First-principles data

We ran HSE06 ΔSCF on r²SCAN geometries on the In self-interstitial (In_{i}) in GaInO4Zn (space group P2/m, #10) (Ga and Zn ordered in rows, charge +3, on the In site with 6 O at 2.17 to 2.23 Å, atom: O with 2 Ga at 1.90 to 1.91 Å, 1 In at 2.05 Å and 1 Zn at 2.45 Å, 2.0 Å from the defect) (remark: such values missed their lab check) and found that its core-level O 1s binding-energy shift (relative to the same site in the perfect crystal) is 1.15 eV and its core-level O 1s binding-energy shift (relative to the mean over O's sites in the perfect crystal) is 1.42 eV.
When a pair made of a H interstitial defect and a Sn substitutional on Si (H_{i}–Sn_{Si}) in alpha-quartz O2Si (space group P3_221, #154) (charge -1, atom: O with 1 Si at 1.58 Å and 1 Sn at 2.08 Å, 1.7 Å from the defect) is calculated with PBEsol ΔSCF on r²SCAN geometries (remark: such values missed their lab check), the core-level O 1s binding-energy shift (relative to the perfect crystal) is -3.03 eV.
We ran LAK ΔSCF on r²SCAN geometries on an O atom (bonded to 1 Al at 1.86 Å and 2 Hf at 2.02 to 2.14 Å; bonded to the added Al; 2.1 Å into the amorphous HfO2 from the electrode's outer plane) at Al on Ti's site (0.3 Å outside the electrode's outer plane) in a stack of non-crystalline HfO2 confined between the (001) faces of two TiN electrodes (remark: atoms' shifts narrowly missed their lab check; one small model of the interface; the stack has a lower, rebuilt form) and found that its core-level O 1s binding-energy shift (relative to the same atom without the defect) is 0.41 eV.
When an O atom (bonded to 2 Si at 1.61 to 1.65 Å with an angle of 137°; 2.3 Å from the defect's centre; 0.3 Å into the amorphous SiO2 from the interface) at an O vacancy with added H (charge -1; 1.1 Å into the Si from the interface) in a stack of SiO2/Si(001) stack (structure 2) is calculated with HSE06 ΔSCF (remark: atoms' shifts narrowly missed their lab check; one small model of the interface; the passivant doesn't stay bonded at the defect), the core-level O 1s binding-energy shift (relative to the same atom without the defect) is -0.42 eV.